crystal  space group  system  method  result
Ag₂InGaS₄  No. 82  -  HSE  calculated E_gap 1.83 eV
Hf3Si2  P4/mbm  (211) surface  r²SCAN  vacuum work function 3.85 eV
SrTe₃O₈  No. 84  -  r²SCAN  density 6.24 g cm⁻³; energy above the lowest-energy combination of other phases -24 meV atom⁻¹; cohesive energy 4.15 eV per atom
Hf2CuSb3  P-4m2  (001) surface  the study of adsorption in HSE06+D4 (starting from r²SCAN's structures)  energy of adsorption of hydrogen from D4-corrected HSE06 -0.25 eV; energy of adsorption of nitrogen from D4-corrected HSE06 -0.24 eV; HSE06+D4 adsorption energy difference (H minus N) -0.01 eV
Ag₅InSn(100) surface  No. 15  slab: large  r²SCAN  meta-GGA (r2SCAN) adsorption energy for *H 0.22 eV; ΔE_CO* (r2SCAN) -0.41 eV; ΔE(H*) − ΔE(CO*) computed with r2SCAN 0.64 eV
LaPt5  P6/mmm  (11-21) surface  r²SCAN  γ_surf 1.68 J/m^2
Zr₃Zn₂O(221) surface  No. 213  -  r²SCAN  γ_surf 1.69 J/m^2
BiSbTe₃  No. 160  -  r²SCAN+rVV10  density 6.95 g cm⁻³; energy above the lowest-energy combination of other phases 2 meV atom⁻¹; cohesive energy 2.74 eV per atom
SrLa4Pt4  Pnma  -  r²SCAN  G 12 GPa; Young's modulus E 35 GPa
Cu2ZnSiSe2S2  P1  -  r²SCAN  density 4.72 g cm⁻³; energy above the lowest-energy combination of other phases 5 meV atom⁻¹; cohesive energy 3.69 eV per atom
CoPt₇  No. 225  -  r²SCAN  density 19.78 g cm⁻³; energy above the lowest-energy combination of other phases 3 meV atom⁻¹; cohesive energy 5.64 eV per atom; DOS at the Fermi level 0.94 per eV per atom
Y₆WO₁₂  No. 148  -  r²SCAN  elongation of the crystal's equilibrium form 1; flatness of the equilibrium crystal habit 1.15; surface area fraction of the dominant form on the equilibrium crystal shape 64 %; weighted surface energy of the Wulff shape 1.006 J/m^2; energy of formation of a 5 nm nanocrystal -3.508 eV per atom; sphericity of the Wulff shape 0.85